Calculated properties

compound  symmetry  case  theory  remark  result
L12 ZrIr3  Pm-3m  -  PBEsol + Boltzmann transport with electron-phonon scattering  the same calculation in r2SCAN missed its lab check on Hall coefficients for a constant mean free path  ordinary RH at 295 K (low-field limit, negative if electron-like) 3.62 ×10⁻¹⁰ m³/C; μ_Hall (T = 295 K, e-ph scattering only) 37 cm²/Vs
orthorhombic HfNiSi  Pnma, no. 62  r2SCAN-relaxed structure, b < a < c  PBEsol + Boltzmann transport with a constant mean free path  the same calculation in r2SCAN missed its lab check; a component's sign depends on the scattering that is assumed  ordinary Hall coefficient R0 at 295 K in a weak field parallel to a (negative for electron-like carriers) -127 ×10⁻¹⁰ m³/C; ordinary Hall effect (OHE) coefficient in a weak b-axis magnetic field at 295 K (negative for electrons) -15.9 ×10⁻¹⁰ m³/C; low-field ordinary Hall coefficient RH at 295 K for B ∥ c 50.6 ×10⁻¹⁰ m³/C; ordinary ⟨RH⟩ (295 K, B → 0, orientation average) -30.7 ×10⁻¹⁰ m³/C
orthorhombic Pd₂Ta  Immm, no. 71  c > b > a  RPBE + Boltzmann transport with electron-phonon scattering  the same calculation in r2SCAN missed its lab check on Hall coefficients for a constant mean free path; so anisotropic that a polycrystal's value can lie far from the mean  ordinary Hall coefficient R0 at 295 K in a weak field parallel to a (negative for electron-like carriers) 1.96 ×10⁻¹⁰ m³/C; ordinary Hall effect (OHE) coefficient in a weak b-axis magnetic field at 295 K (negative for electrons) 0.393 ×10⁻¹⁰ m³/C; low-field ordinary Hall coefficient RH at 295 K for B ∥ c 1.35 ×10⁻¹⁰ m³/C; ordinary ⟨RH⟩ (295 K, B → 0, orientation average) 1.23 ×10⁻¹⁰ m³/C; μ_Hall (295 K, e-ph scattering only, from direction-averaged quantities) 7.5 cm²/Vs
hexagonal BeSiZr  P6₃/mmc, no. 194  r2SCAN-optimized geometry  r2SCAN + Boltzmann transport with a constant relaxation time  this method missed its lab check on Hall coefficients for a constant mean free path  ordinary Hall coefficient R0 at 295 K in a weak field parallel to a (negative for electron-like carriers) -11.6 ×10⁻¹⁰ m³/C; low-field ordinary Hall coefficient RH at 295 K for B ∥ c -38.9 ×10⁻¹⁰ m³/C; ordinary ⟨RH⟩ (295 K, B → 0, orientation average) -20.7 ×10⁻¹⁰ m³/C
rhombohedral GeRh₃Y₂  R3̄m, no. 166  r2SCAN-optimized geometry  HSE06 + Boltzmann transport with a constant mean free path  the same calculation in r2SCAN missed its lab check; so anisotropic that a polycrystal's value can lie far from the mean  ordinary Hall coefficient R0 at 295 K in a weak field parallel to a (negative for electron-like carriers) -1.34 ×10⁻¹⁰ m³/C; low-field ordinary Hall coefficient RH at 295 K for B ∥ c 3.35 ×10⁻¹⁰ m³/C; ordinary ⟨RH⟩ (295 K, B → 0, orientation average) 0.220 ×10⁻¹⁰ m³/C
hexagonal AuMg₃  P6₃cm, no. 185  r2SCAN-optimized geometry  r2SCAN + Boltzmann transport with a constant relaxation time  this method missed its lab check on Hall coefficients for a constant mean free path; a component's sign depends on the scattering that is assumed; may not be converged  ordinary Hall coefficient R0 at 295 K in a weak field parallel to a (negative for electron-like carriers) 1.96 ×10⁻¹⁰ m³/C; low-field ordinary Hall coefficient RH at 295 K for B ∥ c 0.413 ×10⁻¹⁰ m³/C; ordinary ⟨RH⟩ (295 K, B → 0, orientation average) 1.45 ×10⁻¹⁰ m³/C
alpha-Ti  P63/mmc  r2SCAN structure  HSE06 + Boltzmann transport with a constant mean free path  the same calculation in r2SCAN missed its lab check; the lattice has imaginary phonons at 295 K in one or more functionals  ordinary Hall coefficient R0 at 295 K in a weak field parallel to a (negative for electron-like carriers) -2.09 ×10⁻¹⁰ m³/C; low-field ordinary Hall coefficient RH at 295 K for B ∥ c -0.194 ×10⁻¹⁰ m³/C; ordinary ⟨RH⟩ (295 K, B → 0, orientation average) -1.46 ×10⁻¹⁰ m³/C
tetragonal CuInPt₂  P4/mmm, no. 123  r2SCAN-optimized geometry  PBEsol + Boltzmann transport with a constant mean free path  the same calculation in r2SCAN missed its lab check  ordinary Hall coefficient R0 at 295 K in a weak field parallel to a (negative for electron-like carriers) 1.66 ×10⁻¹⁰ m³/C; low-field ordinary Hall coefficient RH at 295 K for B ∥ c 8.25 ×10⁻¹⁰ m³/C; ordinary ⟨RH⟩ (295 K, B → 0, orientation average) 3.86 ×10⁻¹⁰ m³/C
tetragonal As₂CsRu₂  I4/mmm, no. 139  r2SCAN-optimized geometry  r2SCAN+SOC + Boltzmann transport with a constant relaxation time  the same calculation in r2SCAN missed its lab check on Hall coefficients for a constant mean free path; so anisotropic that a polycrystal's value can lie far from the mean  ordinary Hall coefficient R0 at 295 K in a weak field parallel to a (negative for electron-like carriers) 2.81 ×10⁻¹⁰ m³/C; low-field ordinary Hall coefficient RH at 295 K for B ∥ c 3.24 ×10⁻¹⁰ m³/C; ordinary ⟨RH⟩ (295 K, B → 0, orientation average) 2.96 ×10⁻¹⁰ m³/C
orthorhombic B₂CoTa  Pnma, no. 62  r2SCAN-relaxed structure, b < a < c  HSE06 + Boltzmann transport with a constant relaxation time  the same calculation in r2SCAN missed its lab check on Hall coefficients for a constant mean free path; a component's sign depends on the scattering that is assumed  ordinary Hall coefficient R0 at 295 K in a weak field parallel to a (negative for electron-like carriers) 14.3 ×10⁻¹⁰ m³/C; ordinary Hall effect (OHE) coefficient in a weak b-axis magnetic field at 295 K (negative for electrons) 10.5 ×10⁻¹⁰ m³/C; low-field ordinary Hall coefficient RH at 295 K for B ∥ c 2.19 ×10⁻¹⁰ m³/C; ordinary ⟨RH⟩ (295 K, B → 0, orientation average) 9.00 ×10⁻¹⁰ m³/C
CrB-type BTa  -  r2SCAN-optimized geometry with lattice parameters c < a < b  r2SCAN+SOC + Boltzmann transport with a constant mean free path  the same calculation in r2SCAN missed its lab check  ordinary Hall coefficient R0 at 295 K in a weak field parallel to a (negative for electron-like carriers) -6.78 ×10⁻¹⁰ m³/C; ordinary Hall effect (OHE) coefficient in a weak b-axis magnetic field at 295 K (negative for electrons) -4.53 ×10⁻¹⁰ m³/C; low-field ordinary Hall coefficient RH at 295 K for B ∥ c -10.7 ×10⁻¹⁰ m³/C; ordinary ⟨RH⟩ (295 K, B → 0, orientation average) -7.33 ×10⁻¹⁰ m³/C
CaRhSn2  Cmcm  r2SCAN structure, axes a < c < b  PBEsol + Boltzmann transport with a constant relaxation time  the same calculation in r2SCAN missed its lab check on Hall coefficients for a constant mean free path; a component's sign depends on the scattering that is assumed  ordinary Hall coefficient R0 at 295 K in a weak field parallel to a (negative for electron-like carriers) 1.66 ×10⁻¹⁰ m³/C; ordinary Hall effect (OHE) coefficient in a weak b-axis magnetic field at 295 K (negative for electrons) 4.41 ×10⁻¹⁰ m³/C; low-field ordinary Hall coefficient RH at 295 K for B ∥ c 3.38 ×10⁻¹⁰ m³/C; ordinary ⟨RH⟩ (295 K, B → 0, orientation average) 3.15 ×10⁻¹⁰ m³/C
cubic AgInLi₂  F4̄3m, no. 216  r2SCAN-optimized geometry  PBEsol + Boltzmann transport with a constant relaxation time  the same calculation in r2SCAN missed its lab check on Hall coefficients for a constant mean free path  ordinary RH at 295 K (low-field limit, negative if electron-like) 1.08 ×10⁻¹⁰ m³/C
L12 Rh₃Zr  -  r2SCAN-optimized geometry  LAK + Boltzmann transport with a constant relaxation time  the same calculation in r2SCAN missed its lab check on Hall coefficients for a constant mean free path  ordinary RH at 295 K (low-field limit, negative if electron-like) 1.82 ×10⁻¹⁰ m³/C
orthorhombic Lu₃Os  Pnma, no. 62  r2SCAN-optimized geometry with lattice parameters c < a < b  HSE06 + Boltzmann transport with a constant relaxation time  the same calculation in r2SCAN missed its lab check on Hall coefficients for a constant mean free path  ordinary Hall coefficient R0 at 295 K in a weak field parallel to a (negative for electron-like carriers) -3.62 ×10⁻¹⁰ m³/C; ordinary Hall effect (OHE) coefficient in a weak b-axis magnetic field at 295 K (negative for electrons) -12.1 ×10⁻¹⁰ m³/C; low-field ordinary Hall coefficient RH at 295 K for B ∥ c -5.73 ×10⁻¹⁰ m³/C; ordinary ⟨RH⟩ (295 K, B → 0, orientation average) -7.16 ×10⁻¹⁰ m³/C
BaIr2P2  I4/mmm  r2SCAN structure  PBEsol + Boltzmann transport with a constant mean free path  the same calculation in r2SCAN missed its lab check; a component's sign depends on the scattering that is assumed  ordinary Hall coefficient R0 at 295 K in a weak field parallel to a (negative for electron-like carriers) -1.05 ×10⁻¹⁰ m³/C; low-field ordinary Hall coefficient RH at 295 K for B ∥ c 0.608 ×10⁻¹⁰ m³/C; ordinary ⟨RH⟩ (295 K, B → 0, orientation average) -0.497 ×10⁻¹⁰ m³/C